We ran HSE on Cd2Sn3S3Se2 [R-3m] and found that its calculated min. direct gap is 0.604 eV. When Rb2Ag2ZrSe4 [C222] (at 1 GPa) is calculated with HSE, the calculated min. direct gap is 2.957 eV and the median optical excitation energy is 6.213 eV. We ran rev-vdW-DF2 on platinum pernitride [Pa-3] (+1.5% uniaxial strain along [001]) and found that its calculated min. direct gap is 1.819 eV. When lanthanum dititanate [P2_1] is calculated with AM05, the calculated min. direct gap is 2.849 eV. In experiments on it, the optical gap is 4.0 eV.